| Formula | System | Functional | Remark | Activation energy of the vacancy hop relative to Ni's own (barrier difference less binding) [eV] |
|---|---|---|---|---|
| Ag atom occupying an Ni site in amorphous Ni60Nb40 | mean across local environments, one per site | DFT (r2SCAN) | this method missed its lab check; a learned potential made the glass; only 1 site gave a value; sites were chosen for an easy hop of the host's atom | -0.53 |
| In on Ni's site in amorphous Ni60Nb40 | mean over sites | RPBE on r2SCAN geometries | the same calculation in r2SCAN missed its lab check; a learned potential made the glass; only 1 site gave a value; sites were chosen for an easy hop of the host's atom | -0.38 |